Computed values

TiAl₃ (#139), D022 structure, [100] tensile loading, all other stress components relaxed to zero
functional: DFT-r2SCAN
relative change in volume ΔV/V0 under 13.1% tensile strain: 6.6 %
relative change in volume ΔV/V0 under 13.8% tensile strain: 3.6 %
relative change in volume ΔV/V0 under 15% tensile strain: 2.7 %

RuO₂ (#136), rutile-type structure, uniaxial tension along [110], other stresses relaxed
functional: DFT-r2SCAN
remark: run without spin, though a magnetic state lies lower at the highest stress; past the peak, where the crystal may have given way; past the first instability in r2SCAN
relative change in volume ΔV/V0 under 9.7% tensile strain: 3.3 %

RuSi (#221), shear plane (110), shear direction [001], constant isotropic confining pressure 4 GPa, all other stresses relaxed, stress and strain zeroed after pressurization
functional: DFT-r2SCAN
relative volume change at 1.4% shear strain: 0.0 %
relative volume change at 3.5% shear strain: 0.1 %
relative volume change at 7% shear strain: 0.4 %
relative volume change at 10.5% shear strain: 0.9 %

TiO₂ (#136), rutile-type structure, uniaxial tension along [110], other stresses relaxed
functional: DFT-r2SCAN
remark: past the first instability in r2SCAN
relative change in volume ΔV/V0 under 1% tensile strain: 0.8 %
relative change in volume ΔV/V0 under 2.5% tensile strain: 1.9 %
relative change in volume ΔV/V0 under 5% tensile strain: 4.0 %
relative change in volume ΔV/V0 under 7.5% tensile strain: 6.2 %
relative change in volume ΔV/V0 under 10% tensile strain: 8.6 %
relative change in volume ΔV/V0 under 12.5% tensile strain: 11.0 %

GaSb (#216), [100] tensile test under a steady hydrostatic tensile preload of 2 GPa, otherwise free to deform, stress and strain zeroed after preloading
functional: DFT-r2SCAN
relative change in volume ΔV/V0 under 1% tensile strain: 0.5 %
relative change in volume ΔV/V0 under 2.5% tensile strain: 1.2 %
relative change in volume ΔV/V0 under 5% tensile strain: 2.6 %
relative change in volume ΔV/V0 under 7.5% tensile strain: 4.1 %
relative change in volume ΔV/V0 under 10% tensile strain: 5.6 %
relative change in volume ΔV/V0 under 12.5% tensile strain: 7.4 %

TiAl (#123), CuAu-type (L1_0), uniaxial-stress compression along [100]
functional: DFT-r2SCAN
remark: run without spin, though a magnetic state lies lower at the highest stress
(V − V0)/V0 at 12% strain in compression: -2.7 %
(V − V0)/V0 at 14% strain in compression: -2.8 %
(V − V0)/V0 at 16% strain in compression: -2.7 %

Rh₂Si (#62), Co₂Si-type, b < a < c, (010)[001] shear, all other stress components relaxed
functional: DFT-r2SCAN
relative volume change at 17.5% shear strain: 2.8 %
relative volume change at 21% shear strain: 3.5 %
relative volume change at 24.5% shear strain: 4.1 %
relative volume change at 28% shear strain: 4.6 %
relative volume change at 31.5% shear strain: 5.0 %

CoAl (#221), under equibiaxial tensile strain in the (111) plane, relaxed along the normal
functional: DFT-r2SCAN
remark: run without spin, though a magnetic state lies lower at the highest stress
dilatation (V − V0)/V0 at ε_biaxial = 0.8%: 1.3 %
dilatation (V − V0)/V0 at ε_biaxial = 2%: 3.2 %
dilatation (V − V0)/V0 at ε_biaxial = 4%: 6.6 %
dilatation (V − V0)/V0 at ε_biaxial = 6%: 10.2 %
dilatation (V − V0)/V0 at ε_biaxial = 8%: 13.9 %
dilatation (V − V0)/V0 at ε_biaxial = 10%: 17.7 %

CuZn (#221), under uniaxial tension along [100], all other stress components relaxed
functional: DFT-r2SCAN
relative change in volume ΔV/V0 under 1% tensile strain: 0.1 %
relative change in volume ΔV/V0 under 2.5% tensile strain: 0.1 %
relative change in volume ΔV/V0 under 3.1% tensile strain: 0.2 %
relative change in volume ΔV/V0 under 3.8% tensile strain: 0.2 %
relative change in volume ΔV/V0 under 4.4% tensile strain: 0.2 %
relative change in volume ΔV/V0 under 5% tensile strain: 0.2 %

Pd₂Si (#189), Fe₂P-type, uniaxial tension along [10-10], other stress components relaxed
functional: DFT-r2SCAN
remark: past the first instability in r2SCAN
relative change in volume ΔV/V0 under 50% tensile strain: 16.6 %
relative change in volume ΔV/V0 under 52.5% tensile strain: 18.8 %
relative change in volume ΔV/V0 under 55% tensile strain: 21.0 %

W (#229), ordered alloy with Bi substituting for 1 of 16 W atoms, charge-neutral W₁₅Bi cell with Pm-3m symmetry, uniaxial tensile loading along [100], all other stress components relaxed to zero
functional: DFT-r2SCAN
relative change in volume ΔV/V0 under 1% tensile strain: 0.4 %
relative change in volume ΔV/V0 under 2.5% tensile strain: 0.9 %
relative change in volume ΔV/V0 under 5% tensile strain: 1.8 %
relative change in volume ΔV/V0 under 7.5% tensile strain: 2.6 %
relative change in volume ΔV/V0 under 10% tensile strain: 3.2 %
relative change in volume ΔV/V0 under 12.5% tensile strain: 3.7 %

TaAl₃ (#139), D0_22, uniaxial-strain loading perpendicular to (001), no lateral relaxation
functional: DFT-r2SCAN
remark: past the first instability in r2SCAN
relative change in volume ΔV/V0 under 18% tensile strain: 18.0 %
relative change in volume ΔV/V0 under 21% tensile strain: 21.0 %
relative change in volume ΔV/V0 under 24% tensile strain: 24.0 %
relative change in volume ΔV/V0 under 27% tensile strain: 27.0 %
relative change in volume ΔV/V0 under 30% tensile strain: 30.0 %